Calculated properties

Calculations on Cu substituting for Au (site 1 of 3) in Ca2MgAu4Ga3 (P-4m2) (1 in 16) with PBEsol yield a density of states within about 0.4 eV of the Fermi level of 0.460 states/eV per atom. Calculations on a Mo-for-Cr substitution in PdCrO<sub>4</sub> (I4<sub>1</sub>md) (1 of 4 replaced) with r²SCAN yield a density of states within about 0.4 eV of the Fermi level of 0.289 states/eV per atom, a spin polarisation near the Fermi level of 59.86 %, a net spin moment of the cell of 7.902 μB and a largest spin moment on one atom of 2.174 μB. Calculations on a Be-for-Ni substitution (14-fold site) in Ti<sub>3</sub>Ni<sub>4</sub> (R-3) (1 of 16 replaced) with HISS yield a density of states within about 0.4 eV of the Fermi level of 0.438 states/eV per atom. With r2SCAN+SOC, we obtain for a Bi-for-Sb substitution (4-fold site) in BaPd<sub>2</sub>Sb<sub>2</sub> (P4/nmm) (1 of 12 replaced) a density of states within about 0.4 eV of the Fermi level of 0.499 states/eV per atom. Calculations on a neutral Hf antisite on the Rh site (8-fold site) in Hf<sub>3</sub>Rh<sub>4</sub>In (R-3m) (32 atoms/cell) with r²SCAN yield a density of states within about 0.4 eV of the Fermi level of 0.680 states/eV per atom. With TM, we obtain for Re substituting for Nb in NbS (P3m1) (1 in 18) a density of states within about 0.4 eV of the Fermi level of 0.612 states/eV per atom. Calculations on V<sub>2</sub>Co<sub>2</sub>PtNi<sub>3</sub> (I4mm) with r²SCAN yield a density of states within about 0.4 eV of the Fermi level of 0.887 states/eV per atom, a spin polarisation near the Fermi level of -25.22 % and a largest spin moment on one atom of 2.009 μB. Calculations on Ta substituting for V in NbVFe2 (P4/mmm) (1 in 8) with PBEsol (remark: doubtful: it relaxed to a cell whose proportions differ from the given one's by over 8%) yield a density of states within about 0.4 eV of the Fermi level of 0.951 states/eV per atom, a spin polarisation near the Fermi level of -4.93 %, a net spin moment of the cell of 3.465 μB and a largest spin moment on one atom of 0.266 μB. Calculations on Ta<sub>8</sub>Al (C2/m) with BEEF-vdW yield a density of states within about 0.4 eV of the Fermi level of 0.975 states/eV per atom. With r²SCAN, we obtain for Zr<sub>6</sub>AuSn<sub>2</sub> (P31m) a density of states within about 0.4 eV of the Fermi level of 0.893 states/eV per atom. With LDA, we obtain for L21 Co<sub>2</sub>MnGa a density of states within about 0.4 eV of the Fermi level of 0.789 states/eV per atom, a spin polarisation near the Fermi level of 58.65 % and a largest spin moment on one atom of 2.593 μB. In the lab, it shows an ordered moment of 3 μB (L21, for Mn). With HSE06+D3(BJ), we obtain for TiSnSe4 (P-1) (remark: doubtful: the cell's symmetry or starting geometry may have kept it from a lower structure) a density of states within about 0.4 eV of the Fermi level of 0.182 states/eV per atom. With vdW-DF, we obtain for Sn substituting for Sb in MgAuSb (I-4m2) (under -2% of biaxial strain in the (001) plane, 12.5% Sn) (remark: doubtful: it relaxed to a cell whose proportions differ from the given one's by over 8%) a density of states within about 0.4 eV of the Fermi level of 0.182 states/eV per atom. Calculations on a Na-for-Ti substitution in ordered Zr<sub>0.5</sub>Ti<sub>0.5</sub>Se<sub>2</sub> (P2/m) (12.5% Na doping) with HSE06 yield a density of states within about 0.4 eV of the Fermi level of 0.221 states/eV per atom. Calculations on a neutral vacancy on the Mg sublattice in Mg<sub>2</sub>NiGa<sub>8</sub> (P4/mmm) (33 atoms/cell) with r²SCAN yield a density of states within about 0.4 eV of the Fermi level of 0.333 states/eV per atom. With r²SCAN, we obtain for a neutral Ta vacancy (site 1 of 3) in Ta4NbVN6 (P-6) (36-atom cell) a density of states within about 0.4 eV of the Fermi level of 0.241 states/eV per atom.